Simulation summary

* zero-bias junction of FE Hf₀.₅Zr₀.₅O₂(001) (Pca2_1) with Zr-terminated ZrB₂(0001) on both sides, film thickness 8 cation planes, chemically ordered alloy, AlB₂-structured ZrB₂ strained in-plane to match the film, atomically sharp interfaces, single-domain state, P measured from cubic fluorite: r2SCAN+rVV10 (remark: not checked against measurements; the film became distorted at an interface) mid-film out-of-plane polarization as a fraction of the bulk value 89 %
* tetragonal (P4mm) BaTiO₃(001) sandwiched between NiO₂-terminated LaNiO₃(001) electrodes under short-circuit conditions, monodomain ferroelectric of 17 cation planes with BaO terminations, cubic-perovskite-type LaNiO₃ epitaxially strained to it, atomically sharp interfaces: r2SCAN+rVV10 (remark: not checked against measurements; a band edge is near the Fermi level in r2SCAN+rVV10, so carriers may spill into the film) mid-film out-of-plane polarization as a fraction of the bulk value 67 %
* short-circuited SrMoO₃(001)/wurtzite Al₀.₆₇Sc₀.₃₃N(0001)/SrMoO₃(001) capacitor with SrO-terminated electrodes, 8 cation planes thick, ordered alloy with zigzag chains of the rarer cation, cubic perovskite SrMoO3 strained to fit the film, abrupt single-domain model: r2SCAN+rVV10 (remark: not checked against measurements; an electrode reconstructed; carriers spilled into the film in r2SCAN+rVV10, so barriers and fields reflect a pinned band edge, not the interface) mid-film out-of-plane polarization as a fraction of the bulk value 66 %
* RhAl(001)/PbTiO₃(001)/RhAl(001) capacitor (P4mm film, Rh-terminated electrodes) under short-circuit boundary conditions, 16 cation planes thick, ending in TiO2 below and PbO above, CsCl-type RhAl strained to fit the film, abrupt single-domain model, polarized toward the top interface: r2SCAN+rVV10 (remark: not checked against measurements; the electrode is strained by up to 7.8%) mid-film out-of-plane polarization as a fraction of the bulk value 96 %